{"compound": "ordered In0.25Al0.75Sb0.75As0.25", "space_group": "Pmc21", "system": "interstitial H atom", "method": "r2SCAN, against HSE06's band edges", "donor transition level below the conduction band minimum [eV]": 0.96, "acceptor ionization energy ΔE_A from the valence band edge [eV]": 0.10, "trap depth of the deepest defect level, relative to the nearest band edge [eV]": 0.10, "defect formation energy of interstitial hydrogen in the +1 charge state for E_F at the top of the valence band [eV]": 1.63}
{"compound": "ordered YGe0.125Si0.875", "space_group": "C2", "method": "r²SCAN", "K_0 [GPa]": 92}
{"compound": "CsCl-type TiRu (2 1 0)", "method": "r²SCAN", "specific surface energy [J/m^2]": 3.05}
{"compound": "RbKPdTeO5", "space_group": "P21/m", "method": "r²SCAN", "E_f [eV/atom]": -1.33}
{"compound": "La3Al3V2O12", "space_group": "Ia-3d", "method": "a learned potential, on a structure that the potential relaxed and DFT didn't", "equilibrium volume V_0 from ML force field relaxation only (no DFT relaxation) [Å³ per atom]": 12.27, "formation energy from a machine-learning potential on its own relaxed structure without DFT relaxation [eV/atom]": -3.414, "ML-potential decomposition energy (negative if stable, structure relaxed by the potential and not by DFT) [meV atom⁻¹]": 46}
{"compound": "Ba12Ag6Sn", "space_group": "Im-3", "method": "r2SCAN+rVV10", "calculated density [g/cm³]": 5.21, "E_coh [eV/atom]": 2.83}
{"compound": "Cs2MgI2Br2", "space_group": "I4/mmm", "method": "r²SCAN", "E_f [eV/atom]": -1.70}
{"compound": "Ta19Nb4Pb2", "space_group": "P4/mmm", "method": "r²SCAN", "K_0 [GPa]": 159}